First-principles data

C-substituted o-Hf0.5Zr0.5O2 (Pca2₁, polar) with C on 3.12% of anion sites and compensating vacancies on 3.12% of O sites, σ = 0, one Hf16Zr16C2O60 SQS supercell, coherent polarization reversal with polar/spacer layer exchange
functional: r2SCAN+rVV10
remark: not checked against measurements
barrier height for polarization switching: 51.1 meV per formula unit
ΔE(reversed − initial), same dopant site occupancy: 41.0 meV per formula unit
half the switched polarization along c: 46.5 μC/cm2

fluorine incorporated in place of oxygen in an amorphous In-Zn-O network (In-to-Zn ratio of 5 to 1), in place of an O atom that was bonded to four In atoms at 2.08, 2.13, 2.17 and 2.27 Å
functional: DD-PBE0
remark: a learned potential made the glass; not checked against measurements; one site in one model; includes a lasting rearrangement of the glass
Fermi level, counted upwards from the conduction band minimum, at which the ion takes two electrons and parts into a neutral O vacancy and a distant ion (charge +1): 0.69 eV

amorphous 1:4:1 indium-gallium-zinc oxide, O atom (bonded to 2 In and 1 Ga; 2.65 Å from the defect) at an O vacancy holding two H (charge +2; as one H on metal and a hydroxyl; the missing O was bonded to 3 Ga; nearest metals Ga at 1.5 Å, Zn at 2.9 Å, Ga at 3.0 Å, Ga at 3.0 Å and Ga at 3.0 Å)
functional: r2SCAN
remark: not checked against measurements; a learned potential made the glass; includes a lasting rearrangement of the glass; without the cell's charged background, about 0.2 eV higher per unit of positive charge; with the core hole its sign may differ
O 1s XPS binding energy shift (initial-state approximation) referenced to the mean of all O sites in the defect-free film: 0.00 eV
initial-state O 1s core-level shift (CLS) from the same atom's binding energy in the pristine structure: 0.30 eV

w-AlN, Mg_Al-Mg_Al associate, minimum-energy configuration at every charge state
functional: HSE06
remark: not checked against measurements
(0/-1) charge transition level above the VBM at -1.5% hydrostatic volume change: 0.484 eV
(0/-1) charge transition level above the VBM at +1.5% hydrostatic volume change: 0.506 eV
ε(0/-1) − E_VBM at -2% biaxial (001) strain: 0.528 eV
ε(0/-1) − E_VBM at +2% biaxial (001) strain: 0.454 eV
thermodynamic transition level (0/-1) relative to the valence band maximum, uniaxial stress along [100] giving -1% strain, energetically preferred orientation: 0.505 eV
thermodynamic transition level (0/-1) relative to the valence band maximum, uniaxial stress along [100] giving +1% strain, energetically preferred orientation: 0.487 eV

beta-Ga2O3 (C2/m), Ca on Ga's site next to interstitial Ga, in its lowest form at each charge
functional: DD-r2SCAN
remark: not checked against measurements
lowest principal elastic dipole moment at charge 0 (positive sign: defect expands the lattice): 32.2 eV
intermediate eigenvalue of the elastic dipole tensor in charge state 0 (positive for lattice expansion): 39.0 eV
largest principal value of the elastic dipole tensor in charge state 0 (positive for lattice expansion): 43.3 eV

bare tetragonal W2N(001), of the β-Mo2N type, etch step *W + *NH2 + HF(g) → *W-F + NH3(g) (HF turning NH2 into NH3; once the site has reacted with 2 HF), 1.46 nm² surface cell
functional: RPBE//r2SCAN+rVV10
remark: not checked against measurements; a better way to the gas may need less; a higher saddle may lie on the way; its electronic state is in doubt; the surface is metastable, as it has a lower form
overall energy barrier, desorption included (largest energy rise from any state to any later state): 1.30 eV

MgO (Fm-3m), Al_Mg-Ti_Mg associate, charge 0, spin 3/2, about C2v symmetry, nucleus: O with 6 Mg at 2.09 to 2.11 Å, 3.63 Å from the atom with the most spin, mean of 4 alike
functional: DD-PBE0 on HSE06 geometries
¹⁷O isotropic hyperfine coupling constant: -2.48 MHz
axial component of the ¹⁷O hyperfine tensor, (A∥ − A_iso)/2: -0.32 MHz
¹⁷O quadrupole coupling constant: -0.31 MHz
N↑ − N↓ in the atom's Voronoi cell: 0.006 electrons

layered Ruddlesden-Popper perovskite Sr4Ti3O10, film with +0.5% biaxial strain in the (001) plane, I4/mmm symmetry, ideal Ruddlesden-Popper frame with a ≤ b, single-domain state at constant strain and 0 K
functional: r2SCAN+rVV10 with PBEsol's Born charges and ε∞
remark: this method missed its lab check; functionals disagree on whether it's polar
middle eigenvalue of ε_static: 1580
largest principal static dielectric constant: 1580

wurtzite ZnO (P63mc), Ag_Zn-N_O associate, charge +1, spin 1/2, about Cs symmetry, nucleus: Zn with 3 O at 1.94 to 1.96 Å, 3.09 Å from the atom with the most spin, mean of 2 alike
functional: r2SCAN on HSE06 geometries
remark: this charge is never the stable one; the ground state is unsure; the isotropic part lacks core polarization
isotropic hyperfine coupling constant of ⁶⁷Zn: -33.7 MHz
axial component (A∥ − A_iso)/2 of the ⁶⁷Zn hyperfine tensor: -2.37 MHz

the product complex of the gas-phase ligand exchange In(CH3)2F + Al(CH3)3 → In(CH3)3 + Al(CH3)2F, singlet
functional: ωB97X-D3(BJ)
In-F bond length (bond that breaks during the reaction): 2.21 Å
Mayer bond index of the In-F bond that the reaction cleaves: 0.23
Al-C bond length (bond that breaks during the reaction): 2.15 Å
Mayer bond index of the Al-C bond that the reaction cleaves: 0.63
distance between the In and C atoms that become bonded in the reaction: 2.36 Å
MBO of the In–C bond that forms in the reaction: 0.49

freestanding (101)-oriented tetragonal ZrO2 (P42/nmc) thin film with a thickness of 6 cation layers, clean slab co-doped (1 Nb_Zr, 1 N_O) per 45 Å² cell, dopants in the outermost cation layer, indexed on a 3.6 × 3.6 × 5.2 Å cell
functional: r2SCAN on r2SCAN+rVV10 geometries
remark: not checked against measurements
solution energy of Nb taking up monoclinic NbON and giving off monoclinic ZrO2: 0.290 eV per Nb
change in vacuum-level offset upon doping (face nearer the dopants minus far face): -0.11 eV

clean (0001) face of α-phase Al2O3, band of the rock of CH3 bonded to Si (the 3rd highest in wavenumber of 3 such; one mode per cell) at the reacting site after the step SiMe3(NMe2) → SiMe3* + NMe2*, cell area 1.4 nm²
functional: r2SCAN+rVV10
remark: not checked against measurements; other bonds also changed, which the equation doesn't show; the product may have lower forms
IR intensity per cell from the dynamic dipole normal to the surface: 0.0 km/mol

monoclinic HfO2 (P21/c), N on O's site next to N on O's site, on the O site with 3 Hf neighbours at a mean 2.08 Å and the O site with 3 Hf neighbours at a mean 2.08 Å, net spin 2 μB at charge +2 and 1 μB at charge +1
functional: HISS
remark: the spin is unsure
ΔQ in the one-dimensional configuration coordinate diagram (+2/+1): 2.66 amu^½ Å
largest shift in atomic position between the relaxed +2 and +1 charge states: 0.13 Å

wurtzite AlN with 8.33% Zn and 8.33% Ge on the cation sublattice, cell relaxed to zero stress, single Al40Zn4Ge4N48 SQS, all units switched together via the layered hexagonal phase
functional: r2SCAN
remark: the same calculation in r2SCAN+rVV10 missed its lab check; real films switch at far lower fields
ideal coercive field from the steepest point of the switching energy profile, forward: 34.8 MV/cm
intrinsic switching field from the maximum slope of the energy path, backward: 35.4 MV/cm

a-GaZnO (Ga:Zn = 5:1), nearest metal to an H on metal at interstitial H (charge -1)
functional: HSE06 on r2SCAN geometries
remark: such values missed their lab check; a learned potential made the glass; some sites include a lasting rearrangement of the glass; most sites probably have a lower form
max abs(C_Q) of ⁷¹Ga for 26 sites with Ga as that atom: 36.5 MHz
SD (1σ) of absolute ⁷¹Ga C_Q values (26 Ga sites): 7.6 MHz
site-averaged size of the nuclear quadrupole coupling constant C_Q of ⁷¹Ga over 11 sites with 3 O and 1 H neighbors: 22.1 MHz
site-averaged size of the nuclear quadrupole coupling constant C_Q of ⁷¹Ga over 13 sites with 4 O and 1 H neighbors: 23.3 MHz

reaction 5 TiCpCl3(g) + 27 SiHCl3(g) → Ti5Si3(s) + 24 SiCl4(g) + 5 CpH(g) + 11 H2(g)
functional: RPBE//rev-vdW-DF2
remark: this method missed its lab check, putting depositions too far uphill
reaction energy without zero-point or thermal corrections: 7.79 eV
Gibbs free energy of reaction at 200 °C and 1 bar partial pressure of each gas: 5.11 eV
Gibbs free energy of reaction at 300 °C and 1 bar partial pressure of each gas: 4.64 eV
Gibbs free energy of reaction at 400 °C and 1 bar partial pressure of each gas: 4.17 eV

wurtzite BeO (P63mc), Mg migration by the vacancy mechanism, path: the lowest for long-range travel within one plane, on Be's site, paired with a vacancy of Be, charge -2
functional: r2SCAN
remark: a rival form or path lies close; not checked against measurements
migration barrier at a hydrostatic volumetric strain of -1.5%: 1.721 eV
migration barrier at a hydrostatic volumetric strain of +1.5%: 1.713 eV
migration energy at -2% biaxial strain in the (001) plane: 1.658 eV
migration energy at +2% biaxial strain in the (001) plane: 1.784 eV
migration energy at -1% strain under uniaxial stress along [100], most favorable orientation: 1.649 eV
migration energy at +1% strain under uniaxial stress along [100], most favorable orientation: 1.705 eV

reaction TiO(CH3CH(CH3)O)2* → Ti(CH3CH(CH3)O)2* + O* on N/Ti-terminated TiN(100)
functional: r2SCAN+rVV10//rev-vdW-DF2
remark: this method puts whole depositions too far uphill
reaction energy at infinite separation of the adsorbed species: 1.80 eV

the reaction Ni(EtCp)2* → Ni(cyclo[C(CHCH3)CHCHCHCH])(EtCp)* + H* on Ni/Si-terminated NiSi(111) precovered with 5.2 Cl per nm², 1.54 nm² cell
functional: harmonic transition-state theory on r2SCAN+rVV10//rev-vdW-DF2
remark: the same calculation in rev-vdW-DF2 missed its lab check on clean surfaces' barriers; the layer rearranges into a higher form than its reference, and a lower one may exist; the search may have missed a lower arrangement of the layer; may be too fast, as any rise to the separated fragments isn't counted
log10 k_fwd (s⁻¹) at 200 °C: 5.4
log10 k_fwd (s⁻¹) at 300 °C: 6.8
log10 k_fwd (s⁻¹) at 400 °C: 7.8

clean tantalum (110) surface, ordered monolayer of the phosphonic acid C6H6F9O3P (R-PO(OH)2 → RPO3H* + ½ H2, R = 1H,1H,2H,2H-perfluorohexyl), molecules packed at 2.61 per nm², 1 to a cell
functional: BEEF-vdW on rev-vdW-DF2 geometries
remark: this kind of calculation missed its lab check; such changes were mostly too negative
work function change upon coating: -0.86 eV

amorphous 3:2:1 indium-gallium-zinc oxide, O atom (bonded to 3 In and 1 Ga; 3.80 Å from the defect) at an O vacancy (charge 0; the missing O was bonded to 3 In; nearest metals In at 1.9 Å, In at 1.9 Å, In at 2.5 Å, In at 3.0 Å and Ga at 3.4 Å)
functional: LAK on r2SCAN geometries
remark: such values missed their lab check; a learned potential made the glass
¹⁷O QCC (C_Q): -1.77 MHz

SiH2(NEt2)2 adsorbed on Si(100)-(2×1), with one NH2 and one H on each dimer, and every NH2 on the same side of the row, molecular adsorbate, areal density 0.42 nm⁻²
functional: RPBE-D3//r2SCAN+rVV10
remark: not checked against measurements
energy of adsorption, negative when adsorption is favorable: -0.62 eV

amorphous 1:3:2 indium-gallium-zinc oxide, O atom (bonded to 1 Ga and 2 Zn; to 1 Ga and 3 Zn without the defect; 2.96 Å from the defect) at an O vacancy holding one H (charge +1; as H on metal; the missing O was bonded to 1 Ga and 3 Zn; nearest metals Zn at 1.9 Å, Zn at 1.9 Å, Ga at 2.4 Å, Zn at 3.0 Å and Ga at 3.4 Å)
functional: r2SCAN
remark: not checked against measurements; a learned potential made the glass; without the cell's charged background, about 0.2 eV higher per unit of positive charge; with the core hole its sign may differ
O 1s XPS binding energy shift (initial-state approximation) referenced to the mean of all O sites in the defect-free film: -0.21 eV
initial-state O 1s core-level shift (CLS) from the same atom's binding energy in the pristine structure: -0.46 eV

diffusion of the interstitial F along the Σ11 (113)[1-10] symmetric tilt grain boundary in fluorite CoSi2
functional: PBEsol
remark: not checked against measurements; some host atoms leave their sites in the lowest form
energy barrier to migration along [33-2]: 3.25 eV

fcc Pt, Zn_Pt-V_Pt associate, in the energetically most favorable arrangement on its migration route
functional: RPBE
remark: a rival form or path lies close; the same calculation in PBEsol missed its lab check
lowest eigenvalue of the elastic dipole tensor (positive for lattice expansion): -12.5 eV
intermediate eigenvalue of the elastic dipole tensor (positive for lattice expansion): -12.2 eV
largest principal value of the elastic dipole tensor (positive for lattice expansion): -12.2 eV

CaO in the rock-salt structure with Be occupying 8 of the 16 Ca sites in the cell, space group P1, single quasi-random configuration, relaxed stress-free cell, referred to pseudocubic axes a ≤ b ≤ c
functional: PBEsol
remark: the same calculation in r2SCAN+rVV10 missed its lab check; the rock-salt cell is probably only metastable; the rock-salt cell is partly reconstructed
frequency of the a-polarised soft phonon: 112 1/cm
ω_soft (E ∥ b): 112 1/cm
soft-mode frequency along the c axis: 119 1/cm
proportion of the ionic dielectric response along a arising from the soft phonon: 0.11
b-axis soft-mode contribution normalized to the b-axis ionic dielectric constant: 0.16
Δε_soft/ε_ion along c: 0.09

reaction AlH(dmap)* → AlH* + dmap* on Al-terminated Ni2Al3(10-11), dmap: 1-dimethylamino-2-propoxide
functional: RPBE//rev-vdW-DF2
remark: this method puts whole depositions too far uphill
reaction energy at infinite separation of the adsorbed species: -0.08 eV

bilayer of GaSe-type GaInSe2 (Se-Ga-In-Se from the bottom) sliding from AbbA BaaB to AbbA CbbC stacking, stacking listed bottom to top, anions in uppercase
functional: LDA
remark: not checked against measurements; the LDA lacks long-range dispersion
interlayer binding energy (in AbbA CbbC stacking): 9.61 meV/Å²

Si2H6* → 2 SiH3* on Si-terminated Mo3Si(110) with 7.4 nm⁻² of preadsorbed Br, surface cell area 1.35 nm²
functional: harmonic transition-state theory on r2SCAN+rVV10//rev-vdW-DF2
remark: the same calculation in rev-vdW-DF2 missed its lab check on clean surfaces' barriers; the layer rearranges into a higher form than its reference, and a lower one may exist; an adsorbed state may be short-lived; the saddle has no imaginary mode on a rigid slab; the saddle is mainly another motion than the bond's breaking
lg(k_rev/s⁻¹) at 300 °C, site-normalised, unit coverages: -11.0

interstitial hydrogen in amorphous indium tin zinc oxide (In:Sn:Zn = 3:1:2)
functional: DD-PBE0 + transition-state theory with r2SCAN prefactors
remark: a learned potential made the glass; the activation energy is too high, to judge by measurements on In-Ga-Zn oxides
sample-to-sample standard deviation of the diffusion activation energy, charge +1, 100–400 °C: 0.07 eV

isolated Au(ads) at step B (triangular microfacet) of Zr(0001)
functional: PBEsol
remark: the same calculation in r2SCAN+rVV10 missed its lab check on metal adatoms
adsorption energy at the step foot, relative to the free atom (negative = bound): -4.997 eV

Ir (Fm-3m), [1-10] step on the (110) surface, no reconstruction, monolayer-high, from the (3 3 -1) vicinal surface with 5.8 Å wide terraces
functional: PBEsol
remark: rough, as it depends on the slab's thickness; such dipoles came out smaller than the few measured ones
step-induced dipole moment μ per edge repeat (μ > 0 lowers the work function): -0.052 D